First-principles data

According to DFT (PBEsol), HfMoCo4 (space group F-43m) (at the lattice parameters of TiMoCo4) has a mean distance to the nearest neighbour of 2.447 Å and a mean distance from the Hf site to its 16 nearest neighbours of 2.745 Å.

At the DFT-LDA level, Fe2CoPd3Ni2 (space group Pmmm) ((100) biaxial strain, ε∥ = +3%, ε⊥ = 0) shows a mean distance to the nearest neighbour of 2.541 Å, a shortest distance from Pd to its first shell of neighbours of 2.541 Å and a longest distance from Pd to its first shell of neighbours of 2.705 Å.

According to r2SCAN meta-GGA, InAlAsSb (space group Pm) (at the lattice parameters of InGaAsSb) has a mean distance to the nearest neighbour of 2.580 Å and a mean distance from the Al site to its 4 nearest neighbours of 2.590 Å.

According to rVV10, WMo3Se4Te4 (space group Imm2) (+2.25% biaxial strain in the (010) plane, other dimensions held) has a mean distance to the nearest neighbour of 2.652 Å, a shortest distance from W to its first shell of neighbours of 2.603 Å and a longest distance from W to its first shell of neighbours of 2.785 Å.

At the DFT (PBE) level, In2NAs (space group R3m) ((0001) biaxial strain, ε∥ = +1.6%, ε⊥ = 0) shows a mean distance to the nearest neighbour of 2.363 Å, a shortest distance from As to its first shell of neighbours of 2.586 Å and a longest distance from As to its first shell of neighbours of 2.714 Å.

According to DFT (PBE), In2Ga2SeTe3 (space group Fmm2) (+3.6% shear, axes [010] and [100]) has a mean distance to the nearest neighbour of 2.770 Å, a shortest distance from Se to its first shell of neighbours of 2.465 Å and a longest distance from Se to its first shell of neighbours of 2.465 Å.

According to r2SCAN meta-GGA, Ta2CN (space group P3m1) (-3% biaxial strain in the (0001) plane, other dimensions held) has a mean distance to the nearest neighbour of 2.000 Å, a shortest distance from C to its first shell of neighbours of 2.005 Å and a longest distance from C to its first shell of neighbours of 2.037 Å.

According to DFT (PBE), TiC2 (space group P6/mmm) (at the lattice parameters of TiB2) has a mean distance to the nearest neighbour of 1.961 Å and a mean distance from the C site to its 3 nearest neighbours of 1.751 Å.